First-principles data

Within DFT-r2SCAN, the (101) surface of TiV2Tc2 [I4/mmm] is found to have a surface energy of 3.18 J/m².
the Ba4Sr4Ca4H5F19 (101) surface [C2] was studied in DFT-r2SCAN, where its surface energy equals 0.61 J/m².
the Hf2ZrO6 (110) surface [P42/mnm] was studied in DFT-r2SCAN, where its surface energy equals 1.32 J/m².
the zirconium(IV) nitride (100) surface [Pnma] was studied in DFT-r2SCAN (remark: perhaps lowered by a distortion), where its surface energy equals 1.62 J/m².
the ordered PdGe0.5Si0.5 (11-1) surface [P21/m] was studied in DFT-r2SCAN, where its surface energy equals 1.16 J/m².
the Fe2SiB2 (041) surface [Cmmm] was studied in DFT-r2SCAN, where its surface energy equals 1.32 J/m².
the PtSbAs (100) surface [Pca21] was studied in r²SCAN+rVV10, where its surface energy equals 1.25 J/m².
the AgAl4 (0001) surface [R-3m] (alt. termination) was studied in DFT-r2SCAN, where its surface energy equals 1.02 J/m².
Within DFT-r2SCAN, the Co4Si3P (21-31) surface [R3] (non-spin-polarized) is found to have a surface energy of 1.52 J/m².
The (101) surface of In2SbAs [P212121] was studied in r²SCAN+rVV10, where its surface energy equals 0.52 J/m².
Within r²SCAN+rVV10, the B3AsP2 (11-21) surface [P3m1] (remark: may be polar) is found to have a surface energy of 1.99 J/m².
the Cs3BiO (71-1) surface [Cm] was studied in r²SCAN+rVV10 (remark: perhaps lowered by a distortion), where its surface energy equals 0.30 J/m².